DFT results

- monoclinic hafnium oxide, N–Sn defect pair (N_i–Sn_Hf), net charge -3, at the O lattice position having 3 Hf atoms 2.04 to 2.14 Å away: r²SCAN (remark: such values missed their lab check) O 1s binding energy shift relative to defect-free bulk in the initial-state approximation (single atom 5.9 Å from the defect centre) -0.83 eV
- α-alumina, Rh substitutional on Al (Rh_Al), defect charge of 0: r²SCAN (remark: such values missed their lab check) oxygen 1s initial-state chemical shift in binding energy, referenced to the perfect lattice and averaged over the 3 atoms in the lower-valued of 2 distinct sets lying 2.0 Å from the centre of the defect 0.20 eV, initial-state ΔE_B(O 1s) w.r.t. perfect crystal (avg. of 3 atoms at r = 2.0 Å from defect center, higher-valued of 2 site types at this r) 0.56 eV, initial-state O 1s core-level binding-energy shift relative to the perfect crystal, averaged over 3 atoms 3.2 Å from the defect center 0.00 eV
- β-gallium oxide, N–C defect pair (N_O–C_O), net charge +1, at the O lattice position having 3 Ga atoms 1.84 to 1.94 Å away: r²SCAN (remark: such values missed their lab check) oxygen 1s initial-state core-level shift (CLS) in binding energy with respect to the pristine crystal, for the one atom with the lower value among 2 inequivalent types 2.8 Å from the center of the defect 0.06 eV, initial-state ΔE_B(O 1s) w.r.t. perfect crystal (avg. of 3 atoms at r = 2.8 Å from defect center, higher-valued of 2 site types at this r) 0.15 eV, oxygen 1s initial-state core-level shift (CLS) in binding energy with respect to the pristine crystal, for the one atom with the lower value among 2 inequivalent types 3.2 Å from the center of the defect 0.22 eV, initial-state O 1s core-level binding energy shift relative to the pristine crystal for an atom 3.2 Å from the defect center (higher value of 2 inequivalent site types at that distance) 0.29 eV, O 1s binding energy shift relative to defect-free bulk in the initial-state approximation (single atom 3.6 Å from the defect centre) 0.63 eV, O 1s binding energy shift relative to defect-free bulk in the initial-state approximation (single atom 3.7 Å from the defect centre) 0.55 eV
- monoclinic zirconia (P21/c), vacancy–Ge defect pair (V_O–Ge_Zr), net charge +2, at the O lattice position having 3 Zr atoms 2.05 to 2.16 Å away: r²SCAN (remark: such values missed their lab check) O 1s binding energy shift relative to defect-free bulk in the initial-state approximation (single atom 1.5 Å from the defect centre) 1.07 eV, O 1s binding energy shift relative to defect-free bulk in the initial-state approximation (single atom 1.7 Å from the defect centre) 0.90 eV, O 1s binding energy shift relative to defect-free bulk in the initial-state approximation (single atom 2.0 Å from the defect centre) 0.75 eV, O 1s binding energy shift relative to defect-free bulk in the initial-state approximation (single atom 2.7 Å from the defect centre) -0.15 eV, O 1s binding energy shift relative to defect-free bulk in the initial-state approximation (single atom 2.9 Å from the defect centre) 0.88 eV, oxygen 1s initial-state core-level shift (CLS) in binding energy with respect to the pristine crystal, for the one atom with the lower value among 2 inequivalent types 3.1 Å from the center of the defect 0.23 eV